Calculated properties

compound & space group & system & theory & remark & result \\
\hline
Ga3GeCN3 & Pmn21, no. 31 & - & r²SCAN & - & net magnetization 0.00 μB/atom \\
Ta4As3 & C2/m, no. 12 & (101) face & r2SCAN+rVV10 & - & electron work function 4.18 eV \\
Ru4ZnSi3 & P4/mmm, no. 123 & - & r²SCAN & - & bulk modulus B 264 GPa \\
Sr3Mg3Pt5TiO18 & P312, no. 149 & temperature: 300 & r²SCAN & - & lattice thermal conductivity κL in the c direction at room temperature from the phonon BTE with the r2SCAN functional 1.81 W/mK \\
KZnH3 & Pnma, no. 62 & - & HSE06 & - & calculated minimum direct band gap 4.71 eV \\
Mn3Co3GeSiP & P-6, no. 174 & - & phonons alone in PBEsol, with the spins held in order, at 300 K & - & phonon-limited electrical resistivity at room temperature 47.25 μΩ-cm; electron MFP for e-ph scattering ℓe-ph(300 K) 7.2 nm \\
CsCl3 & Pnma, no. 62 & - & HSE06+D3 & - & calculated band gap Eg 4.16 eV \\
RuOsBe2Ge2 & P4mm, no. 99 & temperature: 300 & r²SCAN & - & r2SCAN Boltzmann-transport lattice thermal conductivity κl along the best-conducting direction at room temperature 23.04 W/mK; r2SCAN-BTE orientationally averaged lattice thermal conductivity at room temperature in the isotopically pure limit 23.19 W/mK; four-phonon (4ph) share of scattering among the phonons responsible for heat transport at room temperature from the Peierls–Boltzmann equation in r2SCAN 7.8 %; MFP below which phonons contribute 50% of κ_lat at room temperature (r²SCAN, BTE) 48.6 nm; lattice thermal conductivity along the a axis at room temperature from the Boltzmann transport equation with r2SCAN 23.04 W/mK; phonon thermal conductivity along b at room temperature from r²SCAN Boltzmann transport calculations 23.04 W/mK \\
Al5Se8 & R-3m, no. 166 & - & r2SCAN+rVV10 & - & G 24 GPa; Young's modulus E 64 GPa \\
K4Sr28Sn11Bi28 & P-4, no. 81 & - & r2SCAN+rVV10 & - & volume 38.6 Å³ per atom \\
Cs4HgGa12Sb6P4 & I-43m, no. 217 & - & r²SCAN & - & G 42 GPa; Young's modulus E 98 GPa \\
sodium metatantalate (NaTaO3) & R-3c, no. 167 & (10-14) face & r²SCAN & - & γ_surf 1.23 J m-2 \\
half-Heusler ThNiSn & - & temperature: 300 & r²SCAN & - & lattice thermal conductivity κL in the c direction at room temperature from the phonon BTE with the r2SCAN functional 6.58 W/mK \\
BiRhTe & Pbca, no. 61 & temperature: 300 & Boltzmann equation in PET-MAD, on a structure that the potential relaxed and DFT didn't & - & relative coherence contribution to the lattice thermal conductivity at room temperature (BTE, machine-learned potential) 1.13 %; Γ_4ph/Γ_total of heat-carrying modes (300 K, BTE, ML potential) 3.1 %; MFP below which phonons contribute 50% of κ_lat at room temperature (ML potential, BTE) 117.3 nm; a-axis lattice thermal conductivity at room temperature (BTE, machine-learned potential) 8.87 W/mK; bb component of the lattice thermal conductivity tensor at room temperature (BTE with MLIP force constants) 8.62 W/mK; c-axis lattice thermal conductivity at room temperature from the Boltzmann transport equation with a machine-learned potential 7.08 W/mK \\
ScNb3Tc2Ru2H & P4/mmm, no. 123 & - & r²SCAN & - & mass density 9.16 g/cm³; energy relative to competing phases 20 meV per atom; E_coh 6.11 eV/atom; DOS at the Fermi level 0.49 per eV per atom \\
MgSeO4 & Cmcm & - & HSE06 & - & net magnetization 0.00 μB/atom \\
LiGaAl2SnAs4 & R3m, no. 160 & temperature: 300 & HSE06 & - & largest eigenvalue of the κl tensor at room temperature (HSE06 + BTE) 16.38 W/mK; mean phonon thermal conductivity κph at room temperature for isotopically pure material (Boltzmann transport, HSE06) 12.17 W/mK; proportion of heat-carrying phonon scattering due to 4-phonon interactions at room temperature (Peierls-Boltzmann equation, HSE06 hybrid functional) 11.9 %; phonon mean free path at 50% cumulative lattice thermal conductivity at room temperature (BTE, HSE06) 102.9 nm; 300 K lattice thermal conductivity (LTC) along a from the Peierls–Boltzmann equation using HSE06 16.38 W/mK; HSE06-BTE κl ∥ b at room temperature 16.38 W/mK \\
Cs3NdSb2O6 & P-3m1 & - & PBEsol, with HSE06's band energies & - & electron weighted mobility μw (mobility × DOS mass^(3/2)) 27 cm2/V·s; μe ∥ c in a uniaxial crystal 1 cm2/V·s \\
Ga7AlSb4As4 & P2 & - & G₀W₀@r2SCAN, with spin-orbit coupling where it matters, at 300 K & - & valence-band density of states mass from G₀W₀ 0.40 m_e \\
V7Fe9Sb8 & F-43m, no. 216 & - & r²SCAN & - & volume 17.1 Å³ per atom \\
Mo & P63/mmc & - & r²SCAN & - & heat of formation 0.50 eV/atom \\
Bi2OSe2 & C2/m, no. 12 & - & HSE06 & - & calculated minimum direct band gap 1.49 eV \\
BaRe3N6 & P-62m, no. 189 & spin-orbit: if heavy & derived from Eliashberg theory (on r2SCAN's linear response, with PBEsol's spin-orbit correction) & - & depairing critical current density in the clean limit 0.00 MA/cm² \\
La3MoO6 & R-3 & - & r2SCAN+U & - & G 39 GPa; Young's modulus E 105 GPa \\
ZnBe4Se5 & I-4, no. 82 & temperature: 300, grain: 20 & r²SCAN & - & r2SCAN Boltzmann-transport lattice thermal conductivity κl along the best-conducting direction at room temperature 25.74 W/mK; r2SCAN-BTE orientationally averaged lattice thermal conductivity at room temperature in the isotopically pure limit 30.52 W/mK; four-phonon (4ph) share of scattering among the phonons responsible for heat transport at room temperature from the Peierls–Boltzmann equation in r2SCAN 5.5 %; MFP below which phonons contribute 50% of κ_lat at room temperature (r²SCAN, BTE) 223.9 nm; lattice thermal conductivity along the a axis at room temperature from the Boltzmann transport equation with r2SCAN 25.74 W/mK; phonon thermal conductivity along b at room temperature from r²SCAN Boltzmann transport calculations 25.74 W/mK \\
Mg4VO5 & I4/m, no. 87 & - & r2SCAN+U & without scattering by spins & κL along a at room temperature (BTE, r2SCAN+U) 33.13 W/mK; b-axis κL at room temperature from the phonon BTE with r2SCAN+U 33.13 W/mK; κph ∥ c (300 K, BTE, r2SCAN with Hubbard U) 34.48 W/mK; largest principal value of the r2SCAN+U BTE lattice thermal conductivity tensor at room temperature 34.48 W/mK; average lattice thermal conductivity of the isotopically pure crystal at room temperature (BTE, r2SCAN+U) 35.34 W/mK \\
wurtzite magnesium telluride & - & wavelength: 355, thickness: 2000, diameter: 50, bias: 3, gap: HSE06, bands: semilocal & HSE06, with r2SCAN's spin-orbit correction & - & calculated photodiode Eg 3.32 eV \\
ZnBe2O3 & Cmc21, no. 36 & temperature: 300 & r²SCAN & - & r2SCAN Boltzmann-transport lattice thermal conductivity κl along the best-conducting direction at room temperature 34.70 W/mK; r2SCAN-BTE orientationally averaged lattice thermal conductivity at room temperature in the isotopically pure limit 33.58 W/mK; four-phonon (4ph) share of scattering among the phonons responsible for heat transport at room temperature from the Peierls–Boltzmann equation in r2SCAN 3.9 %; MFP below which phonons contribute 50% of κ_lat at room temperature (r²SCAN, BTE) 302.4 nm; lattice thermal conductivity along the a axis at room temperature from the Boltzmann transport equation with r2SCAN 29.80 W/mK; phonon thermal conductivity along b at room temperature from r²SCAN Boltzmann transport calculations 32.34 W/mK \\
LiCaMgAlS4 & Pc & - & PBEsol & - & heat of formation -1.48 eV/atom \\
NiRh3Be16Al4 & P-43m, no. 215 & - & r²SCAN & - & phonon-limited resistivity at room temperature along the most conductive direction (r2SCAN) 41.33 μΩ-cm; maximum-to-minimum directional resistivity ratio from the r²SCAN functional 1.00; Ziman resistivity ρe-ph at T = 77 K (r²SCAN) 2.84 μΩ-cm; phonon-limited (1/ρ)(dρ/dT) at room temperature 0.501 % per K; Drude relaxation time at room temperature (r2SCAN) 18.9 fs; Drude plasma frequency calculated with r2SCAN 2.50 eV \\
RbZn2InO4 & R-3m & (10-11) surface & r²SCAN & - & γ_surf 0.68 J m-2 \\
Y17Bi3HF59 & Pm, no. 6 & - & r²SCAN & - & G 48 GPa; Young's modulus E 124 GPa \\